Calculated properties

With HSE06 on r2SCAN geometries, we obtain for an Mo atom dissolved interstitially in amorphous Ta$_{2}$O$_{5}$ (q = +5, mean over supercells) (remark: not checked against measurements; a learned potential made the glass; a lower path may be missing; a saddle is unconfirmed) a ΔE‡ for 10 Å migration from the lowest-energy site of 3.32 eV.
Calculations on an Co atom dissolved interstitially in amorphous TiSi$_{2}$O$_{6}$ (q = 0, mean over supercells) with DD-PBE0 on r2SCAN geometries (remark: not checked against measurements; a learned potential made the glass; charge or spin leaves the guest in some cells) yield a ΔE‡ for 10 Å migration from the lowest-energy site of 0.14 eV.
With DD-PBE0 on r2SCAN geometries, we obtain for an Rh atom dissolved interstitially in amorphous Na$_{2}$Si$_{2}$O$_{5}$ (q = 0, mean over supercells) (remark: not checked against measurements; a learned potential made the glass) a ΔE‡ for 10 Å migration from the lowest-energy site of 1.54 eV.
With HSE06 on r2SCAN geometries, we obtain for an Au atom dissolved interstitially in amorphous HfSiO$_{4}$ (q = +1, mean over supercells) (remark: not checked against measurements; a learned potential made the glass; a lower path may be missing) a ΔE‡ for 10 Å migration from the lowest-energy site of 1.32 eV.
With HSE06 on r2SCAN geometries, we obtain for an Ag atom dissolved interstitially in amorphous AlN (q = 0, mean over supercells) (remark: not checked against measurements; a learned potential made the glass; charge or spin leaves the guest in some cells; may be too low, as a lower state was found; a lower path may be missing) a ΔE‡ for 10 Å migration from the lowest-energy site of 2.82 eV.
Calculations on an Zn atom dissolved interstitially in amorphous La$_{2}$O$_{3}$ (q = +2, mean over supercells) with DFT (r2SCAN) (remark: not checked against measurements; a learned potential made the glass) yield a ΔE‡ for 10 Å migration from the lowest-energy site of 2.12 eV.
With DD-PBE0 on r2SCAN geometries, we obtain for an extra Pt atom in amorphous InGaZnO4 (charge +2, mean over cells) (remark: not checked against measurements; a learned potential made the glass) a ΔE‡ for 10 Å migration from the lowest-energy site of 3.33 eV.
With r2SCAN+rVV10 on r2SCAN geometries, we obtain for an Mo atom dissolved interstitially in amorphous Al$_{3}$O$_{3}$N (q = +2, mean over supercells) (remark: not checked against measurements; a learned potential made the glass; a lower path may be missing) a ΔE‡ for 10 Å migration from the lowest-energy site of 3.56 eV.
With HSE06 on r2SCAN geometries, we obtain for an interstitial Mo atom in densified a-SiO$_{2}$ (q = +1, mean over supercells) (remark: not checked against measurements; the glass is a bond-switching model; an electronic state is unsure) a ΔE‡ for 10 Å migration from the lowest-energy site of 1.23 eV.
With r2SCAN+rVV10 on r2SCAN geometries, we obtain for an Cd atom dissolved interstitially in amorphous InGaZnO$_{4}$ (q = +2, mean over supercells) (remark: not checked against measurements; a learned potential made the glass; a lower path may be missing; the glass settles at the lowest site, which raises the barrier) a ΔE‡ for 10 Å migration from the lowest-energy site of 2.31 eV.
Calculations on interstitial Y in a-SiOₓ with stoichiometry parameter x = 1.5 (q = +1, mean over supercells) with PBEsol on r2SCAN geometries (remark: not checked against measurements; the glass is a bond-switching model; charge or spin leaves the guest in some cells; a lower path may be missing; the glass settles at the lowest site, which raises the barrier) yield a ΔE‡ for 10 Å migration from the lowest-energy site of 2.03 eV.
With DFT (r2SCAN), we obtain for an extra Mo atom in amorphous SiO2 of low density (charge +1, mean over cells) (remark: not checked against measurements; the glass is a bond-switching model) a ΔE‡ for 10 Å migration from the lowest-energy site of 0.77 eV.
Calculations on an extra Ru atom in amorphous SrTiO3 (charge 0, mean over cells) with HSE06 on r2SCAN geometries (remark: not checked against measurements; a learned potential made the glass; a lower path may be missing) yield a ΔE‡ for 10 Å migration from the lowest-energy site of 2.88 eV.
Calculations on an V atom dissolved interstitially in amorphous Si$_{3}$N$_{4}$ (q = 0, mean over supercells) with DFT (r2SCAN) (remark: not checked against measurements; a learned potential made the glass; the guest binds to a flaw of the glass in some cells; a lower path may be missing) yield a ΔE‡ for 10 Å migration from the lowest-energy site of 3.60 eV.
Calculations on an La atom dissolved interstitially in amorphous CaMgSi$_{2}$O$_{6}$ (q = +3, mean over supercells) with PBEsol on r2SCAN geometries (remark: not checked against measurements; a learned potential made the glass; a lower path may be missing) yield a ΔE‡ for 10 Å migration from the lowest-energy site of 3.63 eV.
With r2SCAN+rVV10 on r2SCAN geometries, we obtain for an Ca atom dissolved interstitially in amorphous Ga$_{2}$O$_{3}$ (q = +2, mean over supercells) (remark: not checked against measurements; a learned potential made the glass; a lower path may be missing) a ΔE‡ for 10 Å migration from the lowest-energy site of 3.39 eV.
Calculations on an Sn atom dissolved interstitially in amorphous In$_{2}$O$_{3}$ (q = +4, mean over supercells) with DFT (r2SCAN) (remark: not checked against measurements; a learned potential made the glass; a lower path may be missing) yield a ΔE‡ for 10 Å migration from the lowest-energy site of 3.56 eV.